First-principles data

oxygen ingress at the (111) face of palladium, O coverage 10.1 nm⁻² (6 per cell), least strongly bound atom, lowest-energy adsorption site → lowest-energy subsurface site (depth ≤ 2.15 Å), others stay on the surface by rev-vdW-DF2 (remark: not checked against measurements; the highest saddle may be that of a move along the surface; the saddle leads to a state with another adatom moved) -> effective barrier for the overall process, ZPE not included 0.77 eV
(101) face of α-cristobalite (SiO2) bearing 4.9 single silanols (≡Si–OH) per square nanometre, reaction Si-O-H* + Zr(NMe2)4 → Si-O-Zr(NMe2)3* + HNMe2 (next cycle's ligand exchange; following O-H* + SiCl4 → O-SiCl3* + HCl and then O-SiCl3* + H2O → O-SiCl2(OH)* + HCl and then O-SiCl2(OH)* + H2O → O-SiCl(OH)2* + HCl and then O-SiCl(OH)2* + H2O → O-Si(OH)3* + HCl; the grafted Si is bonded to one O of the surface), calculated in a cell of 1.63 square nanometers by RPBE//r2SCAN+rVV10 (remark: r2SCAN+rVV10 missed its lab check on barriers; no saddle was found; the barrier from the intact adsorbed state is unknown) -> overall activation energy (maximum energy increase from any state to any later state, including desorption) 0.00 eV
amorphous-state AlOF, ligand transfer F* + HCOOH → HCOO* + HF, which hands HCOO to a top Al atom (originally bonded to 4 F and 2 O), simulation cell with a 1.39 nm² cross-section parallel to the surface by r2SCAN+rVV10 (remark: this method missed its lab check on barriers; a higher saddle may lie on the way; one site of one small amorphous model; other bonds change too; the barrier may be largely the molecule's release from another site; the product has a lower form; the starting site has a lower form) -> overall energy barrier, desorption included (largest energy rise from any state to any later state) 3.40 eV
fluorinated wurtzite ZnO(10-10), with 11.9 F per nm², ligand transfer F* + SiHCl(CH3)2 → Cl* + SiHF(CH3)2, which hands Cl to a top Zn atom (originally bonded to 4 F and 1 O), 1.34 nm² cell by ωB97M-V//r2SCAN+rVV10 (remark: r2SCAN+rVV10 missed its lab check on barriers; a lower path may exist; a more strongly bound state lies off this path; the surface is metastable, as it has a lower form) -> overall energy barrier, desorption included (largest energy rise from any state to any later state) 0.53 eV
amorphous-state GaF3, ligand transfer F* + SiCl2(CH3)2 → Cl* + SiFCl(CH3)2, which hands Cl to a top Ga atom (originally bonded to 5 F), simulation cell with a 1.39 nm² cross-section parallel to the surface by r2SCAN+rVV10 (remark: this method missed its lab check on barriers; a more strongly bound state lies off this path; one site of one small amorphous model) -> overall energy barrier, desorption included (largest energy rise from any state to any later state) 0.41 eV
hydrogen ingress at the (10-10) face of ruthenium, H coverage 14.4 nm⁻² (10 per cell), least strongly bound atom, lowest-energy adsorption site → lowest-energy subsurface site (depth ≤ 2.15 Å), others stay on the surface by r2SCAN+rVV10 on rescaled rev-vdW-DF2 geometries (remark: not checked against measurements; the saddle leads to a state with another adatom moved) -> effective barrier for the overall process, ZPE not included 1.20 eV
clean amorphous Al2O3 surface, etch step *OH + *OH → *O + H2O(g) (H2O forming from OH and a neighbouring OH; once the site has reacted with 2 HCl), site O initially bonded to H (0.97 Å), Al (1.85 Å), Al (1.88 Å) and Al (2.40 Å), breaking the 0.97 Å bond, 1.11 nm² cell by rev-vdW-DF2//r2SCAN+rVV10 (remark: not checked against measurements; a higher saddle may lie on the way; includes a rearrangement after desorption; one patch of a glass that a learned potential made; the initial surface may have a lower form) -> overall activation energy (maximum energy rise from any state to any later state, desorption included) 2.03 eV
outward hopping of F atoms at the CoSi2(110) surface with Co/Si termination, F overlayer of areal density 4.9 nm⁻² (4 atoms per cell), most weakly held atom rising from its optimal site 2.15 to 4.3 Å beneath the surface to its optimal site no more than 2.15 Å beneath it, remainder left adsorbed by r2SCAN+rVV10 on rescaled rev-vdW-DF2 geometries (remark: not checked against measurements; metastable, as a structure with another adatom moved lies lower) -> effective barrier for the overall process, ZPE not included 0.92 eV